Simulation summary

According to r2SCAN ΔSCF on r2SCAN+rVV10 geometries, a C atom (in C8H18MoN2; bonded to 3 H and C; one of 6 alike) of the adsorbed product of the step O-Mo(NtBu)2(NMe2)* + H → O-Mo(NtBu)2* + HNMe2 (earlier: Mo(NtBu)2(NMe2)2 binds at O-H and loses NMe2 as HNMe2) on OH-terminated α-cristobalite SiO2(101) bearing 4.9 single Si–OH groups per square nanometer (coverage 0.61 × 10¹⁴ cm⁻²) (remark: its lab check passed, but had no case like this; the product may have lower forms) has a core-level C 1s binding energy (from the vacuum level of the adsorbate-free surface, calibrated to one measured line) of 290.03 eV.

At the r2SCAN ΔSCF on r2SCAN+rVV10 geometries level, a C atom (in C2F3O2; bonded to 3 F and C) of reacted CF3COOH (split into C2F3O2 (on Hf) and H (on O)) on hydroxylated (-111) face of monoclinic-phase HfO2 bearing 2.3 terminal and 2.3 bridging OH groups per square nanometer (coverage 0.76 × 10¹⁴ cm⁻²) (remark: its lab check passed, but had no case like this; other products may be lower) shows a core-level C 1s binding energy (from the vacuum level of the adsorbate-free surface, calibrated to one measured line) of 297.70 eV.

At the PBEsol ΔSCF on r2SCAN+rVV10 geometries level, a C atom (in C5HF6O2; bonded to O and 2 C; one of 2 alike) of reacted hexafluoroacetylacetone (enol) (split into C5HF6O2 (on Mo) and H (on O)) on Mo(110)-(2×1)-O (θ = 1/2, 3-fold hollow sites) (coverage 0.89 × 10¹⁴ cm⁻²) (remark: its lab check passed, but had no case like this; other products may be lower) shows a core-level C 1s binding energy (from the Fermi level, calibrated to one measured line) of 284.89 eV.

According to RPBE ΔSCF on r2SCAN+rVV10 geometries, a C atom (bonded to H, 2 C and Ru; one of 5 alike) of intact adsorbed (benzene)(1,3-cyclohexadiene)ruthenium on bare TiN(100) surface (coverage 0.86 × 10¹⁴ cm⁻²) (remark: its lab check passed, but had no case like this; partly dissociated, with a bond stretched by over 18%) has a core-level C 1s binding energy (from the Fermi level, calibrated to one measured line) of 284.48 eV.

At the r2SCAN ΔSCF on r2SCAN+rVV10 geometries level, a C atom (in C2H5Zn; bonded to 3 H and C) of the adsorbed product of the step ZnEt2 → ZnEt* + Et* on 0.25 ML O(hcp)/Ru(0001)-(2×2) (coverage 0.99 × 10¹⁴ cm⁻²) (remark: its lab check passed, but had no case like this; the product may have lower forms; the hole is probably overscreened in this small cell) shows a core-level C 1s binding energy (from the Fermi level, calibrated to one measured line) of 284.26 eV.

According to r2SCAN ΔSCF on r2SCAN+rVV10 geometries, a C atom (bonded to 3 H and N) of intact adsorbed HNEtMe on unpassivated silicon (100) in the p(2×2) tilted-dimer structure (coverage 0.85 × 10¹⁴ cm⁻²) has a core-level C 1s binding energy (from the vacuum level of the adsorbate-free surface, calibrated to one measured line) of 291.42 eV.

At the HSE06 ΔSCF on r2SCAN+rVV10 geometries level, a C atom (bonded to H, 2 C and N; one of 2 alike) of intact adsorbed SiH3(NiPr2) on non-crystalline Al2O3 carrying 7.2 fluorine atoms per nm² of surface (coverage 0.90 × 10¹⁴ cm⁻²) (remark: its lab check passed, but had no case like this; one small patch, and a learned potential made the glass; the surface is metastable, as it has a lower form; a bond of the surface opens) shows a core-level C 1s binding energy (from the vacuum level of the adsorbate-free surface, calibrated to one measured line) of 292.45 eV.